We ran DFT-PBEsol on NaLiNb2O6 in R3, rhombohedral (ε_biax = -1% in the (11-20) plane) and found that its mean electron effective mass is 1.15 m_e.